With transition-state theory on HSE06-D3(BJ)//r2SCAN+rVV10 with a ωB97M-V cluster correction, we obtain for the reaction Si-H* + BCl3 → Si-BCl2* + HCl (ligand exchange on a hydrogen-ended surface) on Si(111) with all top-layer Si atoms singly H-terminated (periodic cell with a 1.15 nm² cross section) (remark: not checked against measurements) a log10 of the rate constant of crossing the barrier in s⁻¹ (from the adsorbed state, 300 °C) of -3.7 and a log10 of the rate constant of crossing the barrier in s⁻¹ (from the adsorbed state, 400 °C) of -1.3.